Simulation summary

AlInGa2O6 [Cm] | r2SCAN+D3(BJ) (remark: doubtful: it includes the strain energy of another functional's geometry) | energy of mixing from InGaO3 and AlGaO3 in the Cm structure: 59.71 meV/atom